Calculated properties

Task: estimate the DFT-r2SCAN result for Rb₃Co₂O₄ in Cmcm.
Answer: largest local magnetic moment (spin contribution) 1.510 μ_B